formula	space group	case	functional	hole mass (harmonic mean over directions) [m_e]
Al₃PSbAs	Pmm2, orthorhombic	1 + 1 superlattice	PBE+D3(BJ)	0.316